Crystal & Case & Method & Remark & Result \\
\hline
AlN & Ta at the Al position (Ta(Al)), charge -1, spin 3/2, about Cs symmetry, nucleus: N with 3 Al at 1.82 to 1.86 Å and 1 Ta at 2.08 Å, 2.08 Å from the atom with the most spin, mean of 2 alike & HSE06 hybrid DFT & sensitive to the k-mesh; the sign means little, as η is near 1 & e²Qq/h (¹⁴N) 0.20 MHz; nuclear quadrupole coupling asymmetry η 0.94 \\
zinc-blende BN & Cr at the B position (Cr(B)), charge -1, spin 2, about Cs symmetry, nucleus: N with 3 B at 1.50 to 1.51 Å and 1 Cr at 1.84 Å, 1.84 Å from the atom with the most spin & r²SCAN on HSE06 geometries & - & e²Qq/h (¹⁴N) -1.65 MHz; Voronoi spin population of the atom 0.024 electrons \\